compound & space group & case & theory & remark & result \\
\hline
Ru(acac)2(CO)2 adsorbed on Ru(10-15) precovered with 10.6 B per nm² & - & 1.69 nm² cell, acac: acetylacetonate & r2SCAN+rVV10//rev-vdW-DF2 & the same calculation in rev-vdW-DF2 missed its lab check on clean surfaces; the surface itself rearranges; the search may have missed a lower arrangement of the layer & adsorption energy, with more negative values meaning stronger binding -3.33 eV \\
clean alpha-Al$_2$O$_3$ (0001) & - & band of the antisymmetric Si-C stretch of CH3 bonded to Si (mixed with the rock of CH3 bonded to Si; skeletal bend at Si bonded to two C, N and O; the higher in wavenumber of 2 such; one mode per cell) at the reacting site after the step SiMe2(NMe2)2 → SiMe2(NMe2)* + NMe2*, in-plane cell area of 1.4 nm² & DFT (PBEsol) & not checked against measurements; other bonds also changed, which the equation doesn't show; the product may have lower forms & per-cell infrared absorption intensity for light polarized normal to the surface 0.5 km/mol \\
amorphous indium-zinc oxide (1:1 In:Zn) & - & O atom (bonded to 1 In and 3 Zn at 1.93 to 2.29 Å), pristine, quenched model 5 & r2SCAN meta-GGA & such values missed their lab check; a learned potential made the glass & ¹⁷O NMR quadrupolar coupling parameter C_Q -2.66 MHz; electric-field-gradient (EFG) asymmetry η 0.26 \\
a shorted capacitor of wurtzite Al0.75Y0.25N (0001) between W(110) electrodes & - & 8 cation planes thick, ordered alloy with zigzag chains of the rarer cation, bcc W strained to fit the film, single domain & HSE06 band edges on the r2SCAN+rVV10 line-up & this method missed its lab check; the electrode is strained by up to 5.4%; an interface reacted & Φ$_n$ (P pointing away from the interface) 0.87 eV; electron SBH at the interface on the head side of the polarization vector 1.72 eV; E$_F$ − E$_V$ at the interface that the polarisation points away from 3.17 eV; φ$_{Bp}$ at the interface where P points from the film into the electrode 2.33 eV \\
Si vacancy defect near the (001) Si/HfO$_2$ interface & - & 4.6 Å into the Si from interface 2, the lower (001) face of Si against HfO2, at a site bonded to 4 Si & TASK & one site in one model; one charge is only metastable; the same calculation in HSE06 missed its lab check & thermodynamic transition level ε(+2/+1) relative to the Si valence band maximum -0.36 eV; thermodynamic transition level ε(+2/0) relative to the Si valence band maximum -0.48 eV; thermodynamic transition level ε(+1/0) relative to the Si valence band maximum -0.59 eV \\
RuSi & Pm-3m & Mo migration by the vacancy mechanism, on Ru's site, paired with a vacancy of Ru & RPBE on r2SCAN geometries & not checked against measurements; an upper bound; activation energies built on it missed their lab check & barrier to long-range 3D migration 3.17 eV; energy of the highest solute–vacancy exchange transition state above the lowest-energy solute–vacancy pair 3.10 eV \\
anatase TiO$_2$ & - & Cu incorporated on the Ti sublattice, spin-polarized, total moment 4 μB at charge state +1 and 3 μB at charge state 0 & HSE06 + one-dimensional multiphonon theory & the same atoms are lower as another defect; from an extrapolated curve; other routes probably dominate; such values missed their lab check badly, and real capture can be far faster & direct multiphonon-emission cross section for conduction-band electron capture at room temperature, q = +1 4.2e-24 cm²; direct multiphonon-emission cross section for conduction-band electron capture at 150 K, q = +1 1e-24 cm²; direct multiphonon-emission cross section for conduction-band electron capture at 450 K, q = +1 2.8e-23 cm²; electron capture coefficient C$_n$ at room temperature by direct multiphonon capture, initial charge state +1 5.3e-17 cm³/s; local Arrhenius activation energy of the electron-capture cross-section σ$_n$ at about 300 K, trap charge +1 before capture 0.10 eV \\
product complex for the gas-phase protonolysis reaction Hf(CH$_3$O)$_3$F + HF → Hf(CH$_3$O)$_2$F$_2$ + CH$_3$OH & - & spin-zero state & ωB97X-D3(BJ) & - & H–O distance (bond formed in the reaction) 0.97 Å; Mayer bond order of the H–O bond formed in the reaction 0.94 \\
Pca2₁ Hf$_{0.5}$Zr$_{0.5}$O$_2$ & - & -1% biaxial strain relative to the polar phase's (101) plane, lowest-energy orientation for this phase, one Hf$_{16}$Zr$_{16}$O$_{64}$ SQS cell & r2SCAN+rVV10 & not checked against measurements & smallest pseudocubic lattice constant 4.989 Å; intermediate axis length of the pseudocubic unit cell 5.058 Å; longest pseudocubic lattice parameter 5.248 Å \\
ZrSi2 & Cmcm & dissolved Ir, rich limits set by the pure elements or spontaneous vacancies, ignoring other compounds & optB86b-vdW on r2SCAN geometries & the same calculation in r2SCAN missed its lab check; this route is in doubt & equilibrium activation energy Q for diffusion via Zr vacancies in the Zr-rich limit, measured from its lowest-energy site 10.67 eV; activation energy for Zr-vacancy-mediated diffusion at equilibrium under Si-rich conditions, referenced to the most stable site 6.35 eV \\
the reaction BH3* → BH2* + H* on Rh(211) precovered with 1.7 hfac per nm² & - & 1.78 nm² cell, hfac: hexafluoroacetylacetonate & optB88-vdW//rev-vdW-DF2 & the same calculation in rev-vdW-DF2 missed its lab check on clean surfaces' barriers; the layer has a lower arrangement that the search missed; the search may have missed a lower arrangement of the layer; the clean surface's cell may differ in width & change in apparent activation energy relative to the clean surface, both measured from the gas phase 0.07 eV \\
second transition state in the aqueous cleavage of the Sn-O bond of Sn(OH)3-OGa(OH)2(H2O) (a cluster model of an oxide of In, Ga, Zn or Sn, such as IGZO or ITO) by H2O2 (keeping its O-O bond) & - & 3 further explicit waters, etchant at 1 mol/L, a path on which the metal first binds the new group; at this point: H transfer & B3LYP-D4/C-PCM & - & distance between the central Sn and the leaving O 2.174 Å; imaginary frequency magnitude 531 cm^-1 \\